DFT results

crystal & case & theory & bond distance from cerium to the nearest carboxyl oxygen of the ligand [Å] & d$_{max}$(Ce–O_carboxyl) [Å] & Ce–O(hydroxide) bond distance [Å] & shortest Ce–OH2 bond length [Å] & max. cerium–water bond length r(Ce–O$_w$) [Å] \\
\hline
aqueous [Ce(C$_3$H$_2$O$_4$)$_2$(OH)(H$_2$O)$_2$]²⁻ ion & distorted pentagonal bipyramidal, doublet, ligand bound by 4 carboxyl O; ligand, in any protonation state: malonate & B3LYP-D4/C-PCM with no outer waters & 2.456 & 2.511 & 2.234 & 2.647 & 2.712 \\